Compound, Case, Theory, Remark, Result
"bare Si(100), with buckled dimers (p(2×2))", "band of the Si-O stretch of O bonded to Mo and Si (mixed with the Mo-O stretch of O bonded to Mo and Si; one mode per cell) at the reacting site after the step MoO2Cl2 → MoO2Cl* + Cl*, 1.2 nm² cell", PBEsol, the product may have lower forms, ω_harm 748 cm^-1
amorphous SiO2 surface model (OH coverage = 4.1 nm⁻²), "band of the bend of OH bonded to Si (mixed with the Si-O stretch of OH bonded to Si; motion of the slab's own bonds; one mode per cell) at the reacting site after the step O-H* + Si2Cl6 → O-Si(SiCl3)Cl2* + HCl (SiCl3 = trichlorosilyl), cell covering 1.5 square nanometres", rev-vdW-DF2, "such values missed their lab check in r2SCAN+rVV10; one small patch, and a learned potential made the glass; the product may have lower forms", ω_harm 882 cm^-1
β-Si3N4(0001) with 6.0 NH2/nm² and 6.0 NH/nm², "band of the scissor of NH2 bonded to Si (6 modes per cell) at the reacting site before the step N-MoF5* + NH3 → N-MoF4(NH2)* + HF (earlier: MoF6 binds at N-H and loses F as HF; one surface proton had also moved), cell covering 1.5 square nanometres", PBEsol, such values missed their lab check in r2SCAN+rVV10, intensity-weighted ⟨ν̃_harm⟩ 1463 cm^-1